1. orthorhombic TlMo2O2Cl7 (space group Pmmn): r2SCAN+U+rVV10 m_h* along b 2.8 m0
2. tetragonal Hf3Fe2Zn (space group P4/mmm): r2SCAN heat of formation -0.18 eV atom⁻¹